Calculated properties

Mo15Se19 [R-3c] was studied in r2SCAN, where its compression modulus equals 35 GPa. VTi5S10 [P-1] was studied in r2SCAN, where its single-crystal elastic constant C45 equals -0.4 GPa, its single-crystal elastic constant C46 equals -3.0 GPa and its single-crystal elastic constant C56 equals 11.3 GPa. Tb3FeGaS7 [P63] was studied in r2SCAN, where its single-crystal elastic constant C11 equals 111 GPa, its single-crystal elastic constant C12 equals 43.6 GPa, its single-crystal elastic constant C13 equals 47.1 GPa, its single-crystal elastic constant C33 equals 107 GPa and its single-crystal elastic constant C44 equals 36.9 GPa. Within r2SCAN + SOC, AlLiCs2Br6 [Fm-3m] is found to have a ΔSO of 0.29 eV, a valence-band spin splitting Δv of 0.00 meV, a spin-splitting parameter α of the valence band of 0.00 eV Å, a conduction-band spin splitting of 0.00 meV and a spin-splitting coefficient α for conduction electrons of 0.00 eV Å. Within r2SCAN+rVV10, ordered LiInSe1.5S0.5 [C2] is found to have a number of electrons in occupied 5s states per In atom of 1.0, a centre of gravity of the occupied In 5s states with respect to the top of the valence band of -5.59 eV, a number of electrons in occupied 5p states per In atom of 1.5, a number of electrons in occupied 4p states per Se atom of 4.8, a centre of gravity of the occupied Se 4p states with respect to the top of the valence band of -1.57 eV and a number of electrons in occupied 3p states per S atom of 4.9. Within r2SCAN, Na2PbUO6 [R3] is found to have a volume per atom of 14 Å³/atom. RbTaP2O8 [C2/m] was studied in HSE06, where its calculated minimum direct band gap equals 5.20 eV, its bandgap calculated with spin–orbit coupling (SOC) equals 5.02 eV and its calculated direct band gap with SOC equals 5.14 eV. Within r2SCAN+rVV10, C6H2Br2ClF [P2_1/c] is found to have a hull distance of 244 meV/atom, an E_coh of 4.81 eV atom⁻¹ and a mass density of 2.64 g/cm³. Within r2SCAN, Cu2TbGe2 [I4/mmm] is found to have a L* value of 75, a CIE a* of 4, a yellowness (b*) of 0.00 and a colour coordinate C* (CIELAB) of 4. Within r2SCAN, CsKSnO3 [Cmcm] is found to have a formation energy per atom of -1.8 eV atom⁻¹. Ba3BO7P [P6_3mc] was studied in r2SCAN shifted to the HSE06 gap, where its refractive index perpendicular to the c axis at 589 nm equals 1.73 and its refractive index nc at 589 nm equals 1.72. YTh2B6C3 [P6/mmm] was studied in r2SCAN, where its mean net atomic charge of Y from Bader analysis equals 1.67 e, its mean net atomic charge of Th from Bader analysis equals 2.08 e, its mean net atomic charge of B from Bader analysis equals 0.27 e and its mean net atomic charge of C from Bader analysis equals -2.48 e. ZnCaBaTe3 [Cmcm] was studied in r2SCAN+rVV10, where its single-crystal elastic constant C44 equals 0.4 GPa, its single-crystal elastic constant C55 equals 21.5 GPa and its single-crystal elastic constant C66 equals 29.4 GPa. C13H16N2O6S [P1] was studied in r2SCAN+rVV10, where its formation energy per atom equals -0.3 eV atom⁻¹. Within r2SCAN, SnCrZnS4 [Imma] (remark: metallic, and in good metals electrons carry most of the heat) is found to have a K/μ of 2.36, a longitudinal elastic wave velocity (vl) of 5.25 km/s, a shear-wave speed cs of 2.73 km/s, an average acoustic velocity of 3.06 km/s, a Debye temperature of 335 K and a lower limit of lattice thermal conductivity of 0.81 W/mK. Au5PdCa [I-4m2] was studied in r2SCAN, where its density of states at the Fermi level equals 0.30 per eV per atom. Within r2SCAN+U+rVV10, Tl2MnF5·H2O [Cmcm] is found to have a number of electrons in occupied 2p states per O atom of 5.0, a centre of gravity of the occupied O 2p states with respect to the top of the valence band of -4.13 eV, a number of electrons in occupied 1s states per H atom of 0.3, a centre of gravity of the occupied H 1s states with respect to the top of the valence band of -7.22 eV, a number of electrons in occupied 2p states per F atom of 5.6 and a centre of gravity of the occupied F 2p states with respect to the top of the valence band of -3.58 eV. Within r2SCAN, CrMo5W4 [P4/mmm] is found to have a ρλ along the worst axis of 8.88 ×10⁻¹⁶ Ω m². Within r2SCAN + SOC, CoFe2 [Cmmm] is found to have a Co orbital magnetic moment (spin quantization axis along c) of 0.062 μ_B and a local orbital moment on Co for spin quantisation along the a axis of 0.061 μ_B. LaAu2Zn3 [P6/mmm] was studied in r2SCAN, where its Re εr at 633 nm wavelength equals -11 and its imaginary part of the relative permittivity at 633 nm equals 15. Within HSE06, Ag2LiSbCl6 [R3] is found to have a calculated minimum direct band gap of 4.18 eV, a bandgap calculated with spin–orbit coupling (SOC) of 3.79 eV and a calculated direct band gap with SOC of 3.96 eV. PtRhCa [Imma] was studied in r2SCAN, where its N_3d(EF) of Ca in states/(eV·Ca atom) equals 0.092, its N_4d(EF) of Rh in states/(eV·Rh atom) equals 0.84 and its N_5d(EF) of Pt in states/(eV·Pt atom) equals 0.38. C16H20Cl2FeMnN6O2 [P-1] was studied in r2SCAN+rVV10, where its magnetic moment equals 0.1 μB per atom. GaAu4Ge [P4/mmm] was studied in r2SCAN, where its density of states at the Fermi level equals 0.34 per eV per atom. Within r2SCAN, OsBaH9 [P6_3/mmc] is found to have a number of electrons in occupied 5p states per Ba atom of 6.0, a normalized first moment of the occupied Ba 5p projected density of states about EF of -14.83 eV, a number of electrons in occupied 5d states per Os atom of 6.9, a normalized first moment of the occupied Os 5d projected density of states about EF of -6.77 eV, a number of electrons in occupied 1s states per H atom of 1.2 and a normalized first moment of the occupied H 1s projected density of states about EF of -6.44 eV. Within r2SCAN, RuFe2Mn [F-43m] is found to have a formation energy per atom of 0.1 eV atom⁻¹. Within r2SCAN, InZn2La3 [Cmmm] is found to have a number of electrons in occupied 5s states per In atom of 1.2, a normalized first moment of the occupied In 5s projected density of states about EF of -5.32 eV, a number of electrons in occupied 5p states per In atom of 2.1 and a normalized first moment of the occupied In 5p projected density of states about EF of -1.40 eV. Within r2SCAN, AlGaMg [F-43m] is found to have a Re εr at 633 nm wavelength of 34 and an imaginary part of the relative permittivity at 633 nm of 26. Within r2SCAN, BeKP [C2/m] is found to have an electron DOS effective mass of 4.6 m₀, a Nc at room temperature of 2.5e+20 cm^-3, an energy separation to the next conduction band of 0.08 eV, an effective mass of holes of 0.54 m₀, an effective hole mass for density of states calculations of 3.5 m₀ and a NV (300 K) of 1.6e+20 cm^-3. Within r2SCAN, Sn4PdSc [I4/mcm] is found to have a hyperbolic spectral bandwidth Δ(ħω) of 0.00 eV and an average interband ε₂ between 800 and 2500 nm of 49. AgAl2O7B2 [C2] was studied in r2SCAN, where its depth of the other spin channel's band edge below the valence band maximum equals 0.01 eV and its opposite-spin CBM relative to the overall CBM equals 4.08 eV. Within r2SCAN, ZnTiWO6 [P-31c] is found to have an average electron effective mass of 1.70 m₀.